First-principles data

compound & system & functional & remark & result \\
\hline
complex of one sulfur vacancy and 2 fluorine atoms near the interface of amorphous HfO₂ on single-layer WS₂ & 1.5 Å into the monolayer WS2 from interface 1 & HSE06+D3(BJ) & one site in one model & net magnetic moment (spin only) in charge state 0 0.00 Bohr magnetons \\
W substituting for Ga near the a-Al₂O₃/a-InGaZnO₄ interface & 0.6 Å into the amorphous InGaZnO4 from interface 2, at a site bonded to 5 O & HSE & one site in one model & net magnetic moment (spin only) in charge state +2 1 Bohr magnetons; shortest bond distance from the W atom, to a neighbouring O, charge state +2 1.804 angstrom; q_IAO(W), charge state +2 1.85 e; largest local magnetic moment by Hirshfeld analysis, on W, charge state +2 0.74 Bohr magnetons \\
O vacancy with 2 H atoms added near the interface between Si₄O₅N₂ and Si(001) & 4.7 Å into the amorphous Si4O5N2 from interface 1 & HSE & one site in one model; the passivant doesn't stay bonded at the defect; the defect moves or rebonds away from this site; its rebonding leaves an atom further out short of a bond & net magnetic moment (spin only) in charge state +4 0.00 Bohr magnetons \\
one C atom on free-standing graphene with a divacancy & where it lands & RPBE-D3(0) on r²SCAN+rVV10 geometries & bonds of the sheet break open & total spin magnetic moment 1.83 Bohr magnetons \\